With r²SCAN, we obtain for HfZrTc2 [Fm-3m] a net magnetic moment of 0.00 μB/atom.
With r²SCAN, we obtain for tetragonal LaAu4In2 [I4/mmm] a net magnetic moment of 0.00 μB/atom.
Calculations on rhombohedral CdZn7Ni8O16 [R-3m] with r2SCAN+U yield a shear modulus of 82 GPa and a Young's modulus of 216 GPa.
Calculations on hexagonal CaAuAs [P63/mmc] with r²SCAN yield a formation energy of -0.99 eV/atom.